First-principles data

Formula	System	Theory	Remark	log k (base 10, k in s⁻¹) for the surface reaction from the adsorbed state at 400 °C
F-terminated amorphous HfO2 (6.7 F nm⁻²)	reaction MoO2Cl2 → MoO2Cl* + Cl* at a full inhibitor layer of (dimethylamino)trimethylsilane (bound by SiMe3(NMe2) + F* → C2H6N* + SiC3H9F; 2.5 per nm²), less one molecule per cell,, cell footprint 1.19 nm², gas pressure set to 10 Pa	transition-state theory on HSE06-D3(BJ)//r2SCAN+rVV10	not checked against measurements; one patch of a glass that a learned potential made; the slab has a lower form; with estimated vibrations	6.0